Computed values

At the DFT-PBEsol level, L10-ordered MnGa (biaxially strained by +1.5% in the (001) plane, cell otherwise fixed) shows a net magnetization of 1.22 μB per atom.
According to DFT (r2SCAN), HgV₂P₄O₁₄ (P-1) (-3% (010) biaxial strain) has a net magnetization of 0.19 μB per atom.
According to DFT-PBEsol, FeCoB2 (Pmn21) (+1.5% biaxial strain in the (010) plane) has a net magnetization of 0.25 μB per atom.
At the DFT-PBE level, Mn₆RuPtN₂ (P4/mmm) (-0.75% (001) biaxial strain) (remark: doubtful) shows a net magnetization of 1.07 μB per atom.